{"compound": "praseodymium(0001) slab", "space_group": "P6₃/mmc", "system": "t_film = 5.6 Å", "method": "DFT (PBEsol)", "mean distance to the closest neighbouring atom [Å]": 3.106, "slab thickness between the outermost nuclei [Å]": 2.652, "separation of the closest pair of atoms [Å]": 3.106}
{"compound": "zirconia(100) slab", "space_group": "P4₂/nmc", "system": "t_film = 8.9 Å", "method": "DFT (PBEsol)", "mean distance to the closest neighbouring atom [Å]": 2.047, "slab thickness between the outermost nuclei [Å]": 7.287, "separation of the closest pair of atoms [Å]": 2.005}